Ti(0001) on KCl(001) (rock salt structure) / r²SCAN+rVV10 with HSE06 band edges / electron injection barrier: 1.15 eV
Ta2AlC/c-BN(001) / r²SCAN / interfacial energy γ: 3.54 J m-2
InP(100) deposited on Sr2In2O5(100) / r²SCAN+rVV10 / smallest cross-interface atomic separation: 2.02 Å / dipole potential step across the interface: 0.08 eV
IrTe2/1L-WSe2 contact / r²SCAN+rVV10 / work per unit area to rigidly separate the interface: 0.330 J m-2 / interlayer distance: 3.429 Å / work function Φ of the contact: 5.086 eV / vacuum level shift on adding the 2D layer: -0.381 eV
Ir(111) on top of SnO2(110) / r²SCAN+rVV10 / interfacial distance: 1.86 Å
RuSe2(100) on SrO(100) / r²SCAN+rVV10 with HSE06 band edges / VBO (film − the substrate): -0.20 eV / CBO (film − the substrate): -3.75 eV
monoclinic BiVO4(110) deposited on SnS2(0001) / r²SCAN+rVV10 / work per unit area to separate the interface into two free surfaces: 0.25 J m-2 / smallest cross-interface atomic separation: 3.00 Å / dipole potential step across the interface: 0.03 eV
TiSe on ZnO(10-10) / r²SCAN with HSE06 band edges (remark: this method failed its lab check) / electron injection barrier: -0.29 eV / hole injection barrier: 2.79 eV
TiAl(101) on YAlO3(100) (orthorhombic perovskite structure) / r²SCAN+rVV10 with HSE06 band edges / electron injection barrier: 2.67 eV
CoPt/amorphous HfSiO4 gate stack / r²SCAN (remark: a learned potential made the glass; this method failed a lab check: effective work function on HfO₂) / gate electrode EWF: 4.900 eV
Ga(010) on top of VSi2(0001) / r²SCAN+rVV10 / reversible work per unit area to separate the interface into two free surfaces: 2.17 J m-2 / metal–substrate work of adhesion W_a (not exceeding 2σ_metal): 2.17 J m-2 / interfacial distance: 2.12 Å
SnSe2 on GeI2 / r²SCAN+rVV10 / interlayer adhesion energy: 11.23 meV/Å^2 / interlayer distance: 3.629 Å / interlayer dipole step: 0.085 eV
Nb3Ga on Ge(110) / r²SCAN with HSE06 band edges (remark: this method failed its lab check) / electron injection barrier: 0.49 eV / hole injection barrier: 0.17 eV
crystalline V3Cu on amorphous HfO2 with 4.5 O/nm² between them / r²SCAN with HSE06 band edges (remark: a learned potential made the glass; doubtful) / hole injection barrier: 3.84 eV
FeF2(101) deposited on SiS2(100) / r²SCAN+rVV10 / work per unit area to separate the interface into two free surfaces: 0.24 J m-2 / smallest cross-interface atomic separation: 2.69 Å / dipole potential step across the interface: 0.82 eV
Cd3Ir/amorphous Al2O3 gate stack / r²SCAN with HSE06 band edges (remark: a learned potential made the glass; doubtful) / hole injection barrier: 4.511 eV
Pb(001) on HfO2(100) (polar orthorhombic hafnia structure) / r²SCAN+rVV10 with HSE06 band edges / electron injection barrier: 1.48 eV
W(100)/1L-WSSe (S side down) contact / r²SCAN+rVV10 with HSE06 band edges (remark: this method failed a lab check: a barrier's change between two contacts, against spectra) / electron injection barrier: 0.558 eV / hole injection barrier: 1.372 eV
AgAlTe2(110) deposited on As2Te3(201) / r²SCAN+rVV10 / work per unit area to separate the interface into two free surfaces: 0.23 J m-2 / smallest cross-interface atomic separation: 2.72 Å / dipole potential step across the interface: 0.52 eV
crystalline W3HfC4 on amorphous HfO2 with 7 O/nm² between them / r²SCAN (remark: a learned potential made the glass; this method failed its lab check) / gate electrode EWF: 4.092 eV
CaCd2Sb2(0001) deposited on InSe(0001) (P63/mmc) / r²SCAN+rVV10 / work per unit area to separate the interface into two free surfaces: 0.32 J m-2 / smallest cross-interface atomic separation: 3.19 Å / dipole potential step across the interface: -0.05 eV
AlAs/AlGaAs (Al content 12.5%) heterojunction, pseudomorphic on Al0.125Ga0.875As(001) / HSE06 + SOC / CBO (second layer − the first layer): -0.025 eV / VBO (first layer − the second layer): -0.513 eV / computed band gap of the first layer: 1.974 eV / computed band gap of the second layer: 1.436 eV
Au(111) deposited on CaF2(111) / r²SCAN+rVV10 (remark: this method failed a lab check: work of separation) / work per unit area to separate the interface into two free surfaces: 0.43 J m-2
P63/mcm Ta5N6(10-10) on P4/nmm WO3(001) / r²SCAN+rVV10 / smallest cross-interface atomic separation: 1.96 Å / dipole potential step across the interface: -1.96 eV
Pm-3m ScAl3(111) on Pnma GeSe(100) / r²SCAN+rVV10 with HSE06 band edges (remark: this method failed a lab check: a barrier's change between two metals on one substrate) / electron injection barrier: 0.56 eV / hole injection barrier: 0.77 eV
largely disordered Tc3Zr/amorphous Al2O3 gate stack, interfacial oxygen 7 nm⁻² / r²SCAN (remark: a learned potential made the glass) / vacuum work function of the electrode cleaved from the insulator: 4.568 eV
Bi12SiO20(110) deposited on Ag2BaS2(10-11) / r²SCAN+rVV10 / work per unit area to separate the interface into two free surfaces: 0.77 J m-2 / smallest cross-interface atomic separation: 2.34 Å / dipole potential step across the interface: 0.19 eV
GaPSb (Sb content 18.75%)/InGaAs (In content 6.25%) heterojunction, pseudomorphic on GaAs(001) / HSE06 + SOC / CBO (second layer − the first layer): -0.247 eV / VBO (first layer − the second layer): -0.025 eV / computed band gap of the first layer: 1.463 eV / computed band gap of the second layer: 1.191 eV
In(101) on top of β-gallia-type Ga2O3(010) / r²SCAN+rVV10 / interfacial distance: 2.13 Å
LaSi2/GaSb(110) / r²SCAN with HSE06 band edges (remark: this method failed a lab check: a barrier's change between two contacts on one III–V crystal; this method failed a lab check: a barrier's change between two nitrides or other such compounds on Si or Ge) / electron injection barrier: 0.32 eV / hole injection barrier: 0.22 eV
Tl(0001) on HfGeO4(001) (scheelite structure) / r²SCAN+rVV10 (remark: this method failed a lab check: a work of adhesion's change between two substrates) / reversible work per unit area to separate the interface into two free surfaces: 0.46 J m-2 / metal–substrate work of adhesion W_a (not exceeding 2σ_metal): 0.46 J m-2 / Young–Dupré contact angle: 92 deg
amorphous Al0.5Y0.5O1.09N0.27/GaN heterojunction / r²SCAN with hybrid band edges (remark: a learned potential made the glass; this method failed a lab check: barrier for electrons) / CBO (insulator − the semiconductor): 1.569 eV